According to HSE06-D3//r²SCAN+rVV10, SiH2(NEt2)2 adsorbed on amorphous InGaZnO4 with 6.9 OH per nm² (coverage 0.43 per nm², reacted: SiC8H23N2 (with H from the surface, on Ga and O)) (remark: not checked against measurements; one small patch, and a learned potential made the glass; the surface is metastable, as it has a lower form; other products may be lower) has an E_ads for reactive adsorption from the gas phase (negative if exothermic) of -2.07 eV.
At the ωB97X-D3(BJ) level, gaseous CoO2⁻ (quintet, anion of: cobalt dioxide) shows a ZPE correction of 0.119 eV.
According to r²SCAN + harmonic transition-state theory, oxygen vacancy near the a-HfO2/a-InGaZn4O7 interface (2.7 Å into the amorphous InGaZn4O7 from interface 1, total charge +1, reaction: H in the O vacancy → the vacancy + H on a nearby anion) (remark: one path at one site in one model; only H's modes are counted; no tunnelling; not checked against measurements) has a deuterium kinetic isotope effect (kH/kD) for the backward reaction at 125 °C of 4.7 and a deuterium kinetic isotope effect (kH/kD) for the backward reaction at 400 °C of 2.6.
At the PW6B95-D3(BJ)//ωB97X-D3(BJ) level, the reactant complex of the gas-phase reaction Hf(N(CH3)2)3Cp + Si(NH2)4 → Hf(NHSi(NH2)3)(N(CH3)2)2Cp + HN(CH3)2 (singlet; second reactant: a molecular model of an amino group; surface modeled: silicon nitride) (remark: not checked against measurements) shows an enthalpy change from the free reactants at 298 K of -56.9 kJ/mol.
According to HSE06 ΔSCF on r²SCAN+rVV10 geometries, a Hf atom (in HfI3; bonded to 3 I, and to 2 O of the surface) of the adsorbed product of the step O-H* + HfI4 → O-HfI3* + HI on α-cristobalite SiO2(101) surface with 4.9 single silanol groups per nm² (adsorption density 0.61 nm⁻²) (remark: its lab check passed, but had no case like this; its calibration, in a metal, may not carry over; the product may have lower forms; less sure for a transition metal in a compound) has a binding energy Eb of the hafnium 4f7/2 level with respect to the vacuum level of the surface without adsorbates (calibrated to one measured line) of 22.90 eV.
At the PBEsol (partly with r²SCAN force constants) + T-matrix and Boltzmann transport level, the Cd_Zn defect in wurtzite ZnO (neutral charge state, isotropic average) (remark: the same calculation in r2SCAN missed its lab check) shows a kL (300 K, defect conc. 1e17 cm⁻³) of 46.3 W/(m·K), a kL (300 K, defect conc. 1e18 cm⁻³) of 46.0 W/(m·K), a κL at 300 K with 1 × 10¹⁹ defects/cm³ of 43.3 W/(m·K), a lattice thermal conductivity (LTC) with 1 × 10^20 defects/cm^3 at T = 300 K of 33.0 W/(m·K) and a κ_lat(300 K) at a defect concentration of 1×10²¹ cm⁻³ of 17.1 W/(m·K).
At the RPBE//rev-vdW-DF2 level, CCHCHCO* → CHCHC* + CO* on Ru(10-11) (remark: not checked against measurements) shows a ΔE of reaction with adsorbates at infinite separation of -0.58 eV.
According to HSE06 ΔSCF on r²SCAN+rVV10 geometries, a surface O atom (bonded to H and 2 Al, and to Hf of the adsorbate; donating an H bond to O; level with the adsorbate-free surface's top heavy atom; one of 2 alike) beside the adsorbed product of the step O-H* + Hf(MeCp)2Me(OMe) → O-Hf(MeCp)2(OMe)* + CH4 on hydroxylated α-Al2O3(0001) termination with 15.3 μ-OH/nm² (adsorption density 0.73 nm⁻²) (remark: its lab check passed, but had no case like this; the product may have lower forms) has a binding energy Eb of the oxygen 1s level with respect to the vacuum level of the surface without adsorbates (calibrated to one measured line) of 535.71 eV and an O 1s binding energy shift relative to the substrate peak of 1.56 eV.
At the r²SCAN+rVV10//rev-vdW-DF2 level, CH3CO adsorbed on Al/Rh-terminated RhAl(110) (remark: the same calculation in rev-vdW-DF2 missed its lab check) shows a formation energy referenced to gas-phase CH4, H2O and H2 of 1.74 eV.
According to HSE06 (partly with r²SCAN force constants) + T-matrix and Boltzmann transport, the Cl_i defect in 3C-SiC (F-43m) (defects of charge +1, ignoring scattering from mobile carriers) (remark: the same calculation in r2SCAN missed its lab check on dopants that give free carriers; the defect's scattering is probably a little low; may not be converged in the phonon mesh; from a small supercell, whose images affect the defect strongly) has a defect concentration for a 10% reduction in lattice thermal conductivity at 300 K of 3.5e+18 cm^-3 and a defect concentration for a 50% reduction in lattice thermal conductivity at 300 K of 7.3e+19 cm^-3.
According to DFT (r2SCAN), tetragonal (P42/nmc) ZrO2 with Y on 6.25% of the cation sites and Nb on 6.25% of the cation sites (clamped to the polar phase's (001) plane at -2% biaxial strain, in its own lowest orientation, one quasi-random Zr28Y2Nb2O64 cell) (remark: the same calculation in r2SCAN+rVV10 missed its lab check) has an energy relative to the polar orthorhombic Pca2_1 film of 2.9 meV per formula unit.
According to HSE06+rVV10 on r²SCAN+rVV10 geometries, Sc (single atom) / free-standing pristine 1L GaS (remark: not checked against measurements; a trap on the path costs more to leave; the highest hop lies on one face, not in the crossing; this method shows no barrier at that structure) has a cross-layer diffusion barrier starting at the landing site of -0.01 eV.
According to HSE06 on r²SCAN geometries, Si-site Pt at a full 60° dislocation in Si (Fd-3m) (Burgers vector 1/2⟨110⟩, line along ⟨110⟩, glide plane (111), core structure: glide set, with a 5/7 ring and its core atoms paired along the line, one defect per 15.4 Å of line) (remark: the same calculation in r2SCAN missed its lab check) has a defect–dislocation binding energy for q = 0, positive for attraction of 1.82 eV.
According to DFT (r2SCAN), an O atom (bonded to 1 In, 1 Ga and 1 Zn; 2.75 Å from the defect) at an O vacancy (charge +2; the missing O was bonded to 2 In, 1 Ga and 1 Zn; nearest metals Zn at 2.0 Å, In at 2.3 Å, In at 2.4 Å, Ga at 2.5 Å and Ga at 2.7 Å) in amorphous In-Ga-Zn-O (In:Ga:Zn = 4:2:3) (remark: not checked against measurements; a learned potential made the glass; without the cell's charged background, about 0.2 eV higher per unit of positive charge; with the core hole its sign may differ) has an O 1s binding energy shift without final-state effects, relative to the O average in the defect-free film of 0.01 eV and an initial-state contribution to the O 1s binding energy shift, referenced to the same atom with no defect present of 0.35 eV.
At the r²SCAN+rVV10 level, a surface Cu atom (bonded to 9 Cu, and to 2 C of the adsorbate; 0.1 Å above the adsorbate-free surface's top heavy atom) beside intact adsorbed hexafluoroacetylacetone (enol) on adsorbate-free Cu(111) (adsorption density 1.14 nm⁻²) shows a smallest bond length d(Cu–Cu) of 2.45 Å, a max. Cu-Cu bond distance of 2.76 Å, a length of the shortest copper–carbon bond to the adsorbate of 2.20 Å and a d_max(Cu–C) to the adsorbate of 2.36 Å.
According to DFT (r2SCAN), the V_O-N_O associate in β-Ga2O3 (C2/m) (minimum-energy geometry along the jump path) (remark: a rival form or path lies close; not checked against measurements) has a ΔV_rel (q = +1, EF = EV) of 3.9 Å³ and a charge-state +1 relaxation volume, Fermi level pinned to the conduction band edge of 11.2 Å³.
According to scalar-relativistic PBE0, an isolated pair of neutral Kr and Re atoms (lowest electronic state found, head-on collision, by centre-of-mass energy) (remark: not checked against measurements) has a distance of closest approach at 300 eV of 0.936 Å, a distance of closest approach at 1000 eV of 0.689 Å and a distance of closest approach at 3000 eV of 0.508 Å.
According to rev-vdW-DF2, an ordered monolayer of the thiol C11H22S (R-SH → RS* + H*, R = undec-10-enyl, H* on a surface anion) on bare Cu2O(111) (3.23 molecules per nm², 1 per cell) (remark: this kind of calculation missed its lab check; a non-stoichiometric surface may be more stable; includes a rearrangement of the surface) has a z_max(molecules) − z_max(uncoated surface), excluding H atoms of 9.9 Å.
According to r²SCAN with HSE06 band edges, the Al_i defect in ordered Hf0.5Zr0.5O2 (P-1) (atomically ordered alloy) (remark: a lower state may be missing; such peaks were too low in GaN) has a luminescence peak if a centre of charge +1 captures a hole radiatively of 2.68 eV.
At the BEEF-vdW on rescaled rev-vdW-DF2 geometries level, N in place of one Zr atom 4.6 Å below the Si-terminated ZrSi2(021) surface (axes c < a < b, N relaxes off the site) (remark: the same calculation in rev-vdW-DF2 missed its lab check on pure metals) shows an energy change on replacing one zirconium atom with nitrogen drawn from gaseous NH3 less 3/2 H2, the removed atom going to solid zirconium of 4.63 eV.
At the HSE06-D3(BJ)//r²SCAN+rVV10 level, the reaction Cl* + H* → HCl(g) (recombinative desorption) at the two atoms of one dimer (Ge-Cl and Ge-H) on otherwise uncovered Si0.5Ge0.5(001)-2×1, commensurate with the silicon lattice at −2.0% strain (cell cross-section 2.36 nm² parallel to the surface) (remark: r2SCAN+rVV10 missed its lab check on barriers; one random arrangement of the alloy; the reference surface relaxed to a lower form) shows a ΔE‡ of 1.71 eV, a reverse activation energy from the adsorbed products of 0.13 eV and an Ea,overall incl. desorption (largest energy increase from any state to a later one) of 1.82 eV.
At the r²SCAN + T-matrix and Boltzmann transport level, Sb on Ge's site in diamond-cubic Ge (Fd-3m) (charge +1, no free-carrier scattering) (remark: this method missed its lab check on dopants that give free carriers) shows a kL (300 K, defect conc. 1e17 cm⁻³) of 60.4 W/(m·K), a kL (300 K, defect conc. 1e18 cm⁻³) of 60.2 W/(m·K), a κL at 300 K with 1 × 10¹⁹ defects/cm³ of 58.7 W/(m·K), a lattice thermal conductivity (LTC) with 1 × 10^20 defects/cm^3 at T = 300 K of 49.5 W/(m·K) and a κ_lat(300 K) at a defect concentration of 1×10²¹ cm⁻³ of 29.3 W/(m·K).
According to r²SCAN + Landauer transport, the θ-CuAl2 (101)[010] symmetric tilt grain boundary with Cl replacing Al (solute coverage 1.08 atoms/nm²) (remark: this method missed its lab check on pure metals' clean boundaries; a lower structure of the clean boundary exists; may not be converged) has an increase in resistance-area product over the clean boundary of 0.092 fΩ m², a specific resistance (resistance × area) of 0.761 fΩ m², a R̄ of 42.6 % and a Landauer conductance per unit area of 0.5603 ×10¹⁵ S/m².
At the DD-r²SCAN level, the Mo_Ga defect in hexagonal GaN (total magnetization (μB): 1 for q = +2, 2 for q = +1) (remark: such values missed their lab check) shows a vertical transition energy for radiative electron capture, initial charge state +2 of 1.67 eV, a vertical absorption energy for exciting an electron from the defect at charge +1 to the conduction band of 2.97 eV, a vertical PL energy, valence band hole captured by the defect at q = +1 of 0.72 eV and an E_abs for hole photoemission to the valence band from q = +2 (vertical) of 2.02 eV.
At the ωB97M-V//r²SCAN+rVV10 level, the reaction Al(NMe3)* + NMe3(g) → Al(NMe3)2* at the added Al atom (originally bonded to 5 F) on α-AlF3(01-12) with one added AlF3 unit (1.92 nm² cell) (remark: not checked against measurements; a state may be metastable) shows a ligand uptake energy (negative = exothermic) of -1.12 eV.
At the RPBE//r²SCAN+rVV10 level, the reaction HfCp2Cl2 → C10H9Cl2Hf* + H* (by C-H scission; HfCp2Cl2 = dichlorobis(cyclopentadienyl)hafnium) on clean platinum (111) surface (cell footprint 1.07 nm²) (remark: not checked against measurements; its electronic state is in doubt) shows a ΔEr for forming the adsorbed products from the non-interacting reactants, with the surface annealed of 1.17 eV.
According to optB88-vdW//rev-vdW-DF2, CH2 adsorbed on Ir(111) precovered with 7.8 CO per nm² (1.03 nm² cell) (remark: the same calculation in rev-vdW-DF2 missed its lab check on clean surfaces; the layer rearranges into a higher form than its reference, and a lower one may exist; an adsorbed state may be short-lived) has an adsorption energy difference from the bare surface (positive if weaker) of 0.41 eV.
At the DFT (r2SCAN) level, the O_i defect in AlTiN2 (I4_1/amd) (most stable site, O takes a site of N and pushes that atom out, O next to 2 Al and 3 Ti and 1 N, host N displaced off the lattice sites) shows an O vibrational energy ħω (lowest of three modes, frozen host lattice) of 52 meV, an intermediate ħω of the three localized O modes in a rigid host lattice of 55 meV and a highest vibrational mode energy ħω of O (host atoms fixed) of 69 meV.
At the PBEsol + transition-state theory with r²SCAN vibrations level, the V_Si defect in LaSi2 (I4_1/amd) (remark: the same calculation in r2SCAN missed its lab check on diffusion in compounds) shows a log₁₀(Dd / cm² s⁻¹) of the defect itself at 300 °C, perpendicular to the c axis of -4.8.
According to scalar-relativistic MP2, the isolated neutral N–Ar diatomic system (zero of energy at infinitely separated atoms, lowest electronic state obtained) (remark: not checked against measurements) has a V(r = 0.1 Å) of 9425.7 eV, a V(r = 0.125 Å) of 6628.8 eV, a V(r = 0.15 Å) of 4908.3 eV, a V(r = 0.2 Å) of 2940.7 eV, a V(r = 0.25 Å) of 1872.0 eV and a V(r = 0.3 Å) of 1243.5 eV.
At the r²SCAN+rVV10 level, the Cr_Sb defect in α-Sb2Te3 shows an unpaired-electron count n_unp at a net charge of 0 of 3 and an on-site magnetic moment of Cr in the 0 charge state, integrated over the PAW sphere of 3.00 Bohr magnetons.
At the ωB97M-V/SMD//B3LYP-D4 level, the aqueous cleavage of the B-O bond of B(OH)2-OSi(OH)3 (a cluster model of borosilicate glass) by water (helped by H2PO4⁻) (explicit solvation by 3 further H2O, 1 mol dm⁻³ etchant, by an associative mechanism) (remark: this method missed its lab check) shows a gas-phase electronic energy component of the Gibbs free energy of activation at 25 °C of -125.6 kJ/mol, a continuum solvation correction ΔΔG_solv to the free-energy barrier at 25 °C of 100.2 kJ/mol, a ΔZPE term of the free-energy barrier ΔG‡ at 25 °C of -2.5 kJ/mol, a finite-temperature enthalpy correction to the Gibbs free energy barrier (without ZPVE) at 25 °C of -4.3 kJ/mol and an entropic barrier −TΔS‡ at 25 °C of 64.4 kJ/mol.